We ran transition-state theory on optB88-vdW//r2SCAN+rVV10 on HfCl4 adsorbed on a full inhibitor layer of aniline (bound by aniline → C6H6N* + ½ H2; 3.0 per nm²), less one molecule per cell, on bare rhodium(111) (at a gas pressure of 10 Pa, in a 0.99 nm² simulation cell) (remark: not checked against measurements; its electronic state is in doubt; r2SCAN+rVV10's magnetism here may be an artefact; the inhibitors move aside, over an unknown barrier; with estimated vibrations) and found that its log10 of the equilibrium fractional coverage by the intact molecule, ignoring reactions (250 °C) is 0.0.

We ran transition-state theory on optB88-vdW//r2SCAN+rVV10 on the reaction HfCp2Me2 → HfC11H13* + CH3* (HfCp2Me2 = bis(cyclopentadienyl)dimethylhafnium) at a full inhibitor layer of acetic acid (bound by AcOH → C2H3O2* + ½ H2; 6.7 per nm²), less one molecule per cell, on bare copper(111) (at a gas pressure of 10 Pa, in a 1.48 nm² simulation cell) (remark: not checked against measurements; an unconfirmed saddle; the inhibitors move aside, over an unknown barrier; with estimated vibrations) and found that its log10 of the net rate per site in s⁻¹, ignoring competing reactions (150 °C) is -14.7, its log10 of the net rate per site in s⁻¹, ignoring competing reactions (250 °C) is -12.3 and its log10 of the net rate per site in s⁻¹, ignoring competing reactions (350 °C) is -10.6.

We ran r2SCAN+rVV10 on the reaction Si-H* + RuO4 → Si-(RuO4·H)* on Si(100)-2×1 fully covered by H–Si–Si–NH2 dimers with the same orientation along the row (lateral cell area: 1.18 nm²) and found that its H-O distance at the transition state (a bond that the reaction forms) is 1.77 Å, its O-Si distance at the transition state (a bond that the reaction forms) is 2.44 Å, its Si-H distance at the transition state (a bond that the reaction breaks) is 1.54 Å, its lower bound on the transition state's imaginary frequency is 143 cm-1 and its zero-point correction to the transition-state energy (relative to the separated reactants) is -0.03 eV.

When the reaction Hf(NMe2)4 → HfC8H24N4(H)* (in which the surface's O-H bond parts, with what it took from the surface in brackets; Hf(NMe2)4 = tetrakis(dimethylamido)hafnium) at a full inhibitor layer of phenylphosphonic acid (bound by PhPO3H2 + OH* → PC6H5O3* + H* + H2O; 3.3 per nm²) on amorphous HfO2 with 6.7 OH per nm² (1.19 nm² cell, gas at 10 Pa) is calculated with transition-state theory on optB88-vdW//r2SCAN+rVV10 (remark: not checked against measurements; one patch of a glass that a learned potential made; with estimated vibrations), the log10 of the rate constant of the reaction from the adsorbed state in s⁻¹ (250 °C) is -2.7.

We ran transition-state theory on optB88-vdW//r2SCAN+rVV10 on the reaction Ru(tmm)(CO)3 → Ru(tmm)(CO)2* + CO (Ru(tmm)(CO)3 = tricarbonyl(trimethylenemethane)ruthenium) at a full inhibitor layer of acetic acid (bound by AcOH + OH* → C2H3O2* + H2O; 4.1 per nm²) on OH-terminated a-MoO3 (4.1 OH/nm²) as a model for molybdenum native oxide (at a gas pressure of 10 Pa, in a 1.46 nm² simulation cell) (remark: not checked against measurements; a structure isn't fully relaxed; from a constrained structure, not a true saddle; one patch of a glass that a learned potential made; the reference layer relaxed to a lower form; with estimated vibrations) and found that its log10 of the net rate per site in s⁻¹, ignoring competing reactions (150 °C) is -11.7, its log10 of the net rate per site in s⁻¹, ignoring competing reactions (250 °C) is -9.4 and its log10 of the net rate per site in s⁻¹, ignoring competing reactions (350 °C) is -7.8.

We ran r2SCAN+rVV10 on the reaction O-H* + Hf(NMe2)4 → O-Hf(NMe2)3* + HNMe2 (with further changes of bonds; Hf(NMe2)4 = tetrakis(dimethylamido)hafnium) on GaN(0001) fully covered by OH and H2O in a 3:1 ratio, one per top Ga site (lateral cell area: 1.05 nm²) (remark: the polar slab has an unscreened field; the slab has a lower form) and found that its H-N distance at the transition state (a bond that the reaction forms) is 1.39 Å, its Hf-O distance at the transition state (a bond that the reaction forms) is 2.32 Å, its O-H distance at the transition state (a bond that the reaction breaks) is 1.17 Å, its Hf-N distance at the transition state (a bond that the reaction breaks) is 2.16 Å, its lower bound on the transition state's imaginary frequency is 986 cm-1 and its zero-point correction to the transition-state energy (relative to the separated reactants) is 0.03 eV.

When the reaction Mo(CO)6 → Mo(CO)5* + CO at a full inhibitor layer of octylphosphonic acid (bound by OctPO3H2 + NH2* → PC8H18O3* + NH3; 4.3 per nm²) on amorphous Si3N4 with 4.3 NH2 and 4.3 NH per nm² (1.16 nm² cell, gas at 10 Pa) is calculated with transition-state theory on r2SCAN+rVV10 (remark: not checked against measurements; from a constrained structure, not a true saddle; its edge-sharing tetrahedra may be unusually reactive; one patch of a glass that a learned potential made; other bonds change too; the slab has a lower form; with estimated vibrations), the log10 of the prefactor of the reaction from the adsorbed state in s⁻¹ (250 °C) is 12.2 and the log10 of the rate constant of the reaction from the adsorbed state in s⁻¹ (250 °C) is -69.9.

We ran transition-state theory on optB88-vdW//r2SCAN+rVV10 on the reaction Ru(EtCp)2 → C14H17Ru* + H* (by C-H scission; Ru(EtCp)2 = bis(ethylcyclopentadienyl)ruthenium) at a full inhibitor layer of chlorotrimethylsilane (bound by SiMe3Cl → SiC3H8Cl* + ½ H2; 2.5 per nm²), less one molecule per cell, on bare Ru(0001) (1.57 nm² cell, gas at 10 Pa) (remark: not checked against measurements; assumes that the H is carried off; the inhibitors move aside, over an unknown barrier; with estimated vibrations) and found that its log10 of the net rate per site in s⁻¹, ignoring competing reactions (150 °C) is 4.1, its log10 of the net rate per site in s⁻¹, ignoring competing reactions (250 °C) is 3.5 and its log10 of the net rate per site in s⁻¹, ignoring competing reactions (350 °C) is 2.8.

We ran transition-state theory on optB88-vdW//r2SCAN+rVV10 on the reaction Ge-H* + SiHCl3 → Ge-SiHCl2* + HCl on Ge(100)-(2×1) with H-Ge-Ge-H surface dimers (one H per dimer atom) (at a gas pressure of 10 Pa, in a 1.28 nm² simulation cell) (remark: r2SCAN+rVV10 missed its lab check on sticking probabilities; with estimated vibrations) and found that its log10 of the net rate per site in s⁻¹, ignoring competing reactions (150 °C) is -13.7, its log10 of the net rate per site in s⁻¹, ignoring competing reactions (250 °C) is -11.0, its log10 of the net rate per site in s⁻¹, ignoring competing reactions (350 °C) is -9.2 and its log10 of the net rate per site in s⁻¹, ignoring competing reactions (450 °C) is -7.8.

We ran transition-state theory on optB88-vdW//r2SCAN+rVV10 on the reaction EtOH → OEt* + H* (by O-H scission; EtOH = ethanol) on Co native oxide surface model: wurtzite CoO(0001), 5.7 OH/nm², all bridging (at a gas pressure of 10 Pa, in a 1.40 nm² simulation cell) (remark: r2SCAN+rVV10 missed its lab check on sticking probabilities; includes a rearrangement of the surface; no saddle was found; the product can fall back, so it assumes a further step that takes 1 s; this method nearly closes the oxide's gap) and found that its log10 of the net rate per site in s⁻¹, ignoring competing reactions (150 °C) is 2.4, its log10 of the net rate per site in s⁻¹, ignoring competing reactions (250 °C) is -0.6, its log10 of the net rate per site in s⁻¹, ignoring competing reactions (350 °C) is -2.6 and its log10 of the net rate per site in s⁻¹, ignoring competing reactions (450 °C) is -4.1.

When the reaction Zr(NMe2)4 → Zr(NMe2)4* (between the inhibitors; Zr(NMe2)4 = tetrakis(dimethylamido)zirconium) at a full inhibitor layer of butanethiol (bound by BuSH + OH* → C4H9S* + H2O; 3.0 per nm²), less one molecule per cell, on hydroxylated m-ZrO2(-111) slab carrying 4.5 bridging OH per nm² (lateral cell area: 1.33 nm²) is calculated with rev-vdW-DF2//r2SCAN+rVV10 (remark: not checked against measurements; a lower path may exist; the top may be a constrained point on the way into the layer), the transition-state energy (relative to the separated reactants) is -0.56 eV and the activation barrier (from the adsorbed state) is 0.60 eV.

When the reaction Ru(tmm)(CO)3 → Ru(tmm)(CO)2* + CO (Ru(tmm)(CO)3 = tricarbonyl(trimethylenemethane)ruthenium) on unpassivated a-Al2O3 slab without adsorbates (at a gas pressure of 10 Pa, in a 1.11 nm² simulation cell) is calculated with transition-state theory on optB88-vdW//r2SCAN+rVV10 (remark: r2SCAN+rVV10 missed its lab check on sticking probabilities; one patch of a glass that a learned potential made; the adsorbed molecule has a nearly broken bond), the log10 of the net rate per site in s⁻¹, ignoring competing reactions (150 °C) is -0.7, the log10 of the net rate per site in s⁻¹, ignoring competing reactions (250 °C) is 1.1, the log10 of the net rate per site in s⁻¹, ignoring competing reactions (350 °C) is 1.0 and the log10 of the net rate per site in s⁻¹, ignoring competing reactions (450 °C) is 1.0.

When the reaction C3H9OSi* + H* → C3H10OSi at a full inhibitor layer of (dimethylamino)trimethylsilane (bound by SiMe3(NMe2) + H* → SiC3H9* + C2H7N; 2.5 per nm²) on model Ru native oxide: disordered RuO2 overlayer on Ru(0001), 3.8 OH per nm² (lateral cell area: 1.57 nm²) is calculated with r2SCAN+rVV10 (remark: its electronic state is in doubt; one patch of a glass that a learned potential made), the H-O distance at the transition state (a bond that the reaction forms) is 1.30 Å, the O-H distance at the transition state (a bond that the reaction breaks) is 1.17 Å, the O-Ru distance at the transition state (a bond that the reaction breaks, shorter of two) is 2.05 Å, the O-Ru distance at the transition state (a bond that the reaction breaks, longer of two) is 3.83 Å, the lower bound on the transition state's imaginary frequency is 1036 cm-1 and the zero-point correction to the activation barrier is -0.16 eV.

When the reaction Ru(C6H6)(chd) → C12H13Ru* + H* (by C-H scission, on the surface's metal atoms; Ru(C6H6)(chd) = (benzene)(1,3-cyclohexadiene)ruthenium) on bare TaN(100) (cubic, distorted) (at a gas pressure of 10 Pa, in a 1.54 nm² simulation cell) is calculated with transition-state theory on optB88-vdW//r2SCAN+rVV10 (remark: r2SCAN+rVV10 missed its lab check on sticking probabilities; a higher saddle may lie on the way; a lower path may exist; a structure isn't fully relaxed; assumes that the H is carried off; crowded by its periodic images; its electronic state is in doubt; the adsorbed molecule has a nearly broken bond; the ideal slab's distortion is peculiar to this cell), the log10 of the net rate per site in s⁻¹, ignoring competing reactions (150 °C) is -1.8, the log10 of the net rate per site in s⁻¹, ignoring competing reactions (250 °C) is 1.4, the log10 of the net rate per site in s⁻¹, ignoring competing reactions (350 °C) is 3.5 and the log10 of the net rate per site in s⁻¹, ignoring competing reactions (450 °C) is 4.1.

We ran transition-state theory on rev-vdW-DF2//r2SCAN+rVV10 on the reaction Ru(cymene)(chd) → Ru(chd)* + cymene* (Ru(cymene)(chd) = (1,3-cyclohexadiene)(p-cymene)ruthenium) at a full inhibitor layer of butanethiol (bound by BuSH → C4H9S* + ½ H2; 5.6 per nm²) on bare TiN(100) (1.78 nm² cell, gas at 10 Pa) (remark: not checked against measurements; a structure isn't fully relaxed; a surface atom is drawn up, over an unknown barrier; from a constrained structure, not a true saddle; its electronic state is in doubt; the final products' energy is unknown; the reference layer relaxed to a lower form; the top may be a constrained point on the way into the layer; with estimated vibrations) and found that its log10 of the net rate per site in s⁻¹, ignoring competing reactions (150 °C) is -102.6, its log10 of the net rate per site in s⁻¹, ignoring competing reactions (250 °C) is -83.4 and its log10 of the net rate per site in s⁻¹, ignoring competing reactions (350 °C) is -70.4.

We ran transition-state theory on HSE06-D3(BJ)//r2SCAN+rVV10 on the reaction O-[C3H9Si]* + Cu(dmap)2 → O-Cu(dmap)* + [C3H9Si]dmap (Cu(dmap)2 = bis(1-dimethylamino-2-propoxo)copper) at a full inhibitor layer of (dimethylamino)trimethylsilane (bound by SiMe3(NMe2) + H* → SiC3H9* + C2H7N; 2.8 per nm²) on amorphous SiO2 surface with an OH density of 4.1 nm⁻² (at a gas pressure of 10 Pa, in a 1.45 nm² simulation cell) (remark: not checked against measurements; an unconfirmed saddle; crowded by its periodic images; one patch of a glass that a learned potential made; the slab has a lower form; with estimated vibrations) and found that its log10 of the rate constant of the reaction from the adsorbed state in s⁻¹ (250 °C) is -14.8.